[rev-vdW-DF2] adsorbed O atom on PF3-precovered Mo(110), PF3 precoverage 3.6 × 10¹⁴ cm⁻², slab cell with a surface area of 1.12 nm²: minimum adsorbate–surface O–Mo distance = 2.03 Å